First-principles data

Within r2SCAN-D4//ωB97X-D3(BJ), the gas-phase dissociation NbF4(OiPr) → NbF3(OiPr) + F (remark: not checked against measurements) is found to have a bond dissociation energy at 0 K of 5.58 eV.